Simulation summary

## film of PdCu$_3$ on AlN(0001)
r2SCAN meta-GGA results
γ$_{int}$: 1.90 J m-2

## film of IrTe$_2$ on Ge(110)
r2SCAN meta-GGA results
γ$_{int}$: 0.19 J m-2

## film of IrO$_2$ on GaAs(110)
r2SCAN meta-GGA results
γ$_{int}$: -2.13 J m-2

## R3m InSe(0001)/P-4m2 AlInP$_2$(100) [zincblende (110)] heterostructure
r2SCAN+rVV10 with HSE06 band edges results
VBO (InSe − AlInP$_2$): 0.05 eV
CBO (InSe − AlInP$_2$): -1.01 eV